Calculated properties

Compound & Symmetry & Case & Functional & Remark & Result \\
\hline
Ni$_2$AuIn$_4$ & - & (10$\bar{1}$1) slab, about 7 Å thick, orientation given in the ordered crystal's axes, with bismuth in place of the outermost indium & SOGGA & - & density of states within about 0.2 eV of the Fermi level 0.584 states/eV per atom \\
L12 TiPt$_3$ & - & (311) face, film 7.1 angstroms in thickness & PBEsol & - & surface energy 2.5 J/m² \\
tetragonal Ag$_4$Sn & I4/m, No. 87 & - & HSE06 & - & density of states within about 0.4 eV of the Fermi level 0.240 states/eV per atom; shear modulus (Hill average) 23.22 GPa; Young's modulus (Hill average) 63.67 GPa; elastic constant C11 107.5 GPa; elastic constant C12 68.16 GPa; elastic constant C13 72.34 GPa \\
monoclinic Sr$_3$In$_4$Ga$_2$ & C2/m, No. 12 & - & MACE-MPA-0 (machine-learned potential) & - & lowest optical phonon at the zone centre (negative if imaginary) 34.64 cm⁻¹ \\
hexagonal PtPd$_3$ & P$\bar{6}$m2, No. 187 & - & OFR2 & - & density of states within about 0.4 eV of the Fermi level 1.724 states/eV per atom \\
Cs2TlMnCl6 & Fm-3m & neutral Mn vacancy, 40-atom cell, from the pure elements & HSE06 & doubtful: it includes the strain energy of another functional's geometry & formation energy 2.0 eV \\
RhBi4 & C2/m & - & optB86b-vdW & - & density of states within about 0.4 eV of the Fermi level 0.552 states/eV per atom \\
tetragonal MgRhZn & I4mm, No. 107 & cadmium dopant on a magnesium site, 1 out of 9 & PET-MAD-S 1.6 (machine-learned potential) & - & substitution energy 0.5 eV \\
tetragonal ZrIr$_2$In & I4/mmm, No. 139 & - & AM05 & - & density of states within about 0.4 eV of the Fermi level 0.261 states/eV per atom \\
rhombohedral LaPt$_4$Zn$_2$Al & R$\bar{3}$m, No. 166 & - & PET-MAD-S 1.6 (machine-learned potential) & - & formation energy -0.9 eV per atom \\
orthorhombic Ir$_3$Zn & Imm2, No. 44 & (100) face, film 8.2 angstroms in thickness & LDA & doubtful: it includes the strain energy of another functional's geometry & surface energy 3.5 J/m² \\
tetragonal Sr$_8$Ca & I4/mmm, No. 139 & (101) face, film 10.6 angstroms in thickness & HSE06 & - & density of states within about 0.2 eV of the Fermi level 1.089 states/eV per atom \\
Zr8Ge2C3N3 & P-3m1 & neutral C vacancy (site 2 of 2), 48-atom cell & r2SCAN+SOC & - & density of states within about 0.4 eV of the Fermi level 0.339 states/eV per atom \\
monoclinic Au$_4$Ag & C2/m, No. 12 & - & r2SCAN+SOC & doubtful: it includes the strain energy of another functional's geometry & formation energy 0.0 eV per atom \\
trigonal Pt$_2$Ga$_2$Al & P$\bar{3}$m1, No. 164 & (0001) face, film 10.3 angstroms in thickness & HSE12 & doubtful: it includes the strain energy of another functional's geometry & surface energy 1.3 J/m² \\
triclinic Au$_2$Cu$_{13}$ & P$\bar{1}$, No. 2 & - & PBEsol & - & density of states within about 0.4 eV of the Fermi level 0.296 states/eV per atom \\
tetragonal CsLi$_2$BaBr$_5$ & P4/mmm, No. 123 & sulfur dopant on a bromine site (6-fold site), 1 out of 20 & r2SCAN+D4 & - & net spin moment of the cell 1 μB; largest spin moment on one atom 0.623 μB \\
tetragonal Ti$_3$MoCu$_2$ & P4/mmm, No. 123 & - & r2SCAN+SOC & - & volume 15 Å³ per atom \\
triclinic La$_8$CuSn$_2$ & P$\bar{1}$, No. 2 & - & HSE06 & - & density of states within about 0.4 eV of the Fermi level 0.815 states/eV per atom \\
Mg2MnI6 & - & sheet & HISS & - & calculated widest gap near the Fermi level 4.646 eV; calculated gap between filled and empty levels 4.646 eV; largest spin moment on one atom 4.744 μB \\
Tl2PtCl4Br2 & I4/mmm & point defect Bi_Pt, 1 out of 4 & PET-OMat-S (machine-learned potential) & - & substitution energy -0.9 eV \\
MnFe3B4 & Pmm2 & neutral Mn-on-Fe antisite (site 2 of 3), 32-atom cell, from the pure elements & PET-OMat-S (machine-learned potential) & - & formation energy -0.3 eV \\
tetragonal ScRhIn$_5$ & P4/mmm, No. 123 & yttrium dopant on a scandium site, 1 out of 4 & HSE06 & - & density of states within about 0.4 eV of the Fermi level 0.276 states/eV per atom \\
orthorhombic Zr$_4$CuC$_2$ & Cmcm, No. 63 & neutral interstitial boron atom, 28-atom host supercell, chemical potentials taken from the elemental phases & r2SCAN & - & formation energy 1.0 eV \\
rhombohedral Pt$_2$CuIn$_4$ & R$\bar{3}$m, No. 166 & - & r2SCAN & - & lattice constant a 4.315 Å; lattice constant c 27.09 Å; density 10.41 g/cm³; mean distance to the nearest neighbour 2.671 Å; shortest distance between two atoms 2.559 Å \\
SrNi$_4$P$_2$ & - & (001) slab, about 9 Å thick, orientation given in the ordered crystal's axes, with calcium in place of the outermost strontium & HSE06 & - & work function 4.0 eV \\
orthorhombic cobalt monoboride & Cmcm, No. 63 & - & PBEsol & - & bulk modulus 322 GPa \\
Ca8Sb5Te & I-4 & - & PBEsol & - & density of states within about 0.4 eV of the Fermi level 0.463 states/eV per atom \\
hexagonal molybdenum mononitride & P6$_3$/mmc, No. 194 & potassium dopant on a molybdenum site (site 1 of 2), 1 out of 16 & r2SCAN & - & lattice constant a 2.870 Å; lattice constant c 11.45 Å; mean distance from the doped site to its 6 nearest neighbours 2.364 Å; change in volume per atom 2.197 % \\
monoclinic AgCl$_4$ & C2/m, No. 12 & - & rev-vdW-DF2 & - & volume 28 Å³ per atom \\
rhombohedral Sr$_3$ScCrO$_6$ & R$\bar{3}$c, No. 167 & chlorine dopant on an oxygen site, 1 out of 24 & PBEsol & not the ground state & net spin moment of the cell 11 μB; largest spin moment on one atom 2.317 μB \\
CrCo3 & P63/mmc & (0001) surface, 5.9 Å film & PBEsol & doubtful & mean distance to the nearest neighbour 2.384 Å; distance between the film's outermost nuclei 3.856 Å; shortest distance between two atoms 2.383 Å \\